Computed values

Formula, Symmetry, Case, Functional, Remark, Result
V-W-Pd compound V6WPd, I4/mmm, -, DFT (PBEsol), -, wavenumber of the lowest-lying optical phonon at the Brillouin zone centre (negative if imaginary) 143.5 1/cm
MnFe2Al4, R-3m, -, PET-OMat-S (machine-learned potential), not the ground state, wavenumber of the lowest-lying optical phonon at the Brillouin zone centre (negative if imaginary) 99.34 1/cm
Y-W compound Y2W, I4/mmm, at 8 GPa, HSE03, -, wavenumber of the lowest-lying optical phonon at the Brillouin zone centre (negative if imaginary) 122.2 1/cm
Co1 Cu1 O7 P2, C2, -, SevenNet-0 (machine-learned potential), -, wavenumber of the lowest-lying optical phonon at the Brillouin zone centre (negative if imaginary) 50.51 1/cm
Nb-Au-Al compound NbAuAl, P63/mmc, -, DFT (PBEsol), -, wavenumber of the lowest-lying optical phonon at the Brillouin zone centre (negative if imaginary) 70.27 1/cm
Be1 Mg2 S2 Te1, Cmc21, -, PET-OMat-S (machine-learned potential), -, wavenumber of the lowest-lying optical phonon at the Brillouin zone centre (negative if imaginary) 74.01 1/cm
Mg2Pb4I11Br, Pm, -, rVV10, -, wavenumber of the lowest-lying optical phonon at the Brillouin zone centre (negative if imaginary) 13.52 1/cm
Hg1 Mg7 S6 Se2, P3m1, -, PET-OMat-S (machine-learned potential), -, wavenumber of the lowest-lying optical phonon at the Brillouin zone centre (negative if imaginary) 22.07 1/cm
niobium(IV) sulfide (NbS2), -, "two-dimensional (2D) nanosheet, +1% uniaxial strain in its plane, at right angles to a shortest lattice vector", GFN1-xTB (tight binding), -, wavenumber of the lowest-lying optical phonon at the Brillouin zone centre (negative if imaginary) 116.6 1/cm
Ba2 H2 Se1, I4/mmm, -, DFT (PBEsol), -, wavenumber of the lowest-lying optical phonon at the Brillouin zone centre (negative if imaginary) 74.22 1/cm; one-third of the trace of the high-frequency dielectric tensor 5.452; long-wavelength refractive index n_∞ averaged over polarisation directions 2.335; Δn (n_e − n_o) 0.001
C4 Mo1 Si1 Ti2, P3m1, -, MACE-MPA-0 (machine-learned potential), -, wavenumber of the lowest-lying optical phonon at the Brillouin zone centre (negative if imaginary) 75.98 1/cm
RbZn4As3, P4/mmm, -, MACE-MPA-0 (machine-learned potential), -, wavenumber of the lowest-lying optical phonon at the Brillouin zone centre (negative if imaginary) 41.73 1/cm